Computed values

With MACE-MPA-0 (machine-learned potential), we obtain for cubic BaCo4InO7 (space group F-43m) (remark: without LO-TO splitting) a highest phonon wavenumber at q = 0 (without LO–TO splitting) of 516 cm^-1. Calculations on monoclinic CaGa4O7 (space group C2/c) ([010] axis strained uniaxially by +0.5%) with WC yield a theoretical direct gap Eg,dir of 2.599 eV. Calculations on tetragonal Mg4SSe2Te (space group I-42m) with DFT-HSE06 yield a theoretical band gap of 3.38 eV. With DFT-HSE06, we obtain for Ag5Te2Cl (space group C2/m) (on the lattice of Ag5Se2Cl) a me* of 0.25 m0. Calculations on C28H14Cl2N4 (space group P-1) (+0.75% biaxial strain in the (001) plane) with rev-vdW-DF2 yield an energy difference ΔE with respect to the unstrained lattice of 0.053 meV/atom and a mean in-plane stress σ∥ (positive = tensile) of 0.134 GPa. Calculations on trigonal Y3As2Bi (space group P-3m1) (P3m1 configuration, 17% heteroatomic pairs) with MACE-MPA-0 (machine-learned potential) yield a mean atomic volume of 27.0 Å³ per atom. Calculations on PtPd3Ge4 (space group Pm) (+2.25% shear strain between [100] and [010]) with PET-MAD-S 1.6 (machine-learned potential) yield an energy difference ΔE with respect to the unstrained lattice of 1.611 meV/atom and a tangential stress of 1.426 GPa. Calculations on Nb3HfSi2Sn2 (space group P-6m2) with OFR2 (remark: doubtful: it includes the strain energy of another functional's geometry) yield an E_form of -0.28 eV per atom. Calculations on Al8C2S7O (space group Cm) (+0.75% biaxial strain in the (010) plane) with DFT-HSE06 yield a theoretical band gap of 3.09 eV. With DFT-r2SCAN, we obtain for La2Pt5Si2 (space group P4/mmm) a mean atomic volume of 18.7 Å³ per atom. With DFT-PBEsol, we obtain for Pd8Sn3Pb (space group Pm) (-3% uniaxial strain along [100]) a mean atomic volume of 16.6 Å³ per atom. Calculations on monoclinic C4H21NO6 (space group P2_1/m) with r2SCAN+D3(BJ) yield a theoretical band gap of 5.03 eV. With r2SCAN+rVV10, we obtain for tetragonal BaSb4O6 (space group P4/mmm) an index of refraction at 193 nm of 1.868 and an extinction coefficient at 193 nm of 1.677. Calculations on SrCaW2O8 (space group I-4) with GAM yield an E_form of -2.33 eV per atom. With PBEsol+DMFT, we obtain for trigonal CrCl6 (space group P-31m) (at the lattice parameters of MoCl6) a maximum dynamically screened moment of a d shell in the paramagnetic state of 1.485 Bohr magnetons, a max. instantaneous d moment of 2.418 Bohr magnetons and a quasi-particle mass in units of the bare band mass of 1.570. With mBEEF, we obtain for Ni4S (space group I-42m) (on the lattice of Pd4S) a magnetic moment of 0.42 Bohr magnetons per atom.